Ti(10-11)/monolayer PdSe2 contact by r2SCAN+rVV10 (remark: the sheet didn't stay whole) → unrelaxed work of separation 6.81 J/m², spacing 1.33 Å, work function of the contact 4.33 eV, change of vacuum level on adding the sheet 1.03 eV
cubic TmAu(100) on top of tetragonal ZnGeP2(100) by r2SCAN+rVV10 → shortest distance across 2.56 Å, interface dipole -0.661 eV